SnW2MoS8 (Pmm2, No. 25) by TM → density of states within about 0.4 eV of the Fermi level 0.213 states/eV per atom
CoAgCu5 (P1), Fe substituting for Cu (next to 1 Ag, 1 Co and 10 Cu), 1 in 20 by DFT (PBEsol) (remark: doubtful: the cells may be in different spin or electronic states, so their differences needn't come from the stated change) → substitution energy 0.42 eV
CaPtP (P-3m1, No. 164), neutral V_{P}, 54-site supercell by HSEsol → density of states within about 0.4 eV of the Fermi level 0.436 states/eV per atom
MgAg2Cu, (100) film, film thickness ca. 10 Å, Miller indices {110} referred to the underlying tetragonal lattice by hybrid DFT (HSE06) → theoretical band gap 0.00 eV
Fe4Pt3Ni (C2/m, No. 12) by DFT (PBEsol) → bulk modulus 228 GPa
KGeH3 (Pmn21), neutral Ge vacancy, 40-atom cell, from the pure elements by PBEsol+D3 (remark: doubtful: it includes the strain energy of another functional's geometry) → formation energy 0.87 eV
Ti3V3Pt2 (R32) by r2SCAN-L → volume 14.8 Å³/atom
In3Ga3N5As (Cm), O substituting for N (site 4 of 5), 1 in 15 by DFT-LDA → density of states within about 0.4 eV of the Fermi level 0.060 states/eV per atom
tetradymite-type Sb2SeTe2, Mo_{Sb}, 1/14 substitution by mBEEF (remark: doubtful: it includes the strain energy of another functional's geometry) → substitution energy 0.21 eV
In4AlN2As3 (Cm, No. 8), Cd_{In} (next to 4 As), 1/12 substitution by DFT (PBEsol) → substitution energy 0.35 eV
Li2NiO2, (0001) film, ~10 Å thick, outermost Li replaced by Na by AM05 → magnetic moment 0.37 μB/atom
TiCo2NiSi2 (Pmn2_1, No. 31) by PBEsol+DMFT → theoretical band gap 0.00 eV
InGa5P3Sb3 (P1, No. 1), neutral In_{Sb} (site 3 of 3), 24-site supercell by DFT (r2SCAN) → mean outward shift of the defect site's first shell of neighbours -0.009 Å, largest shift of a host atom 0.105 Å
α-V2O5 (Pmmn), Y substituting for V, 1 in 8 by DFT (r2SCAN) → net spin moment of the cell 2 μB, largest spin moment on one atom 1.321 μB
VTeSe4 (C2/m), sheet, 4 layers by rVV10 → mean distance to the nearest neighbour 2.607 Å, height between the outermost atoms 21.20 Å, mean spacing of the layers 6.018 Å
rock-salt BaTe (Fm-3m) by DFT (r2SCAN) → theoretical band gap 2.00 eV